Simulation summary

With PBEsol ΔSCF on r2SCAN+rVV10 geometries, we obtain for a C atom (in a molecule with no bond to the surface; bonded to 2 H and 2 C; one of 2 alike) of intact adsorbed trimethyl(pyrrolidino)silane on amorphous SiO2 with 4.1 OH groups/nm² (at a coverage of 0.69/nm²) (remark: not checked against measurements; one small patch, and a learned potential made the glass; the surface is metastable, as it has a lower form; at best metastable, as a reacted form is lower) a core-level C 1s binding-energy shift (relative to C bonded to 2 H and 2 C in gaseous SiMe3(NC4H8)) of -0.33 eV.